When Y in place of Hf at the 180° domain wall on (100) in polar orthorhombic (Pca21) HfO2 (with the tetragonal pattern kept and the polar layers in register, charge -1, defect at (0.5, 0, 0.5) of the non-polar parent's cell, one defect per 51 Å² of wall) is calculated with r2SCAN+rVV10 (remark: not checked against measurements; the fixed cell favours places midway through a step; uncorrected for its images' field, which can attract the wall), the binding energy to the wall (positive if they attract) is 0.035 eV.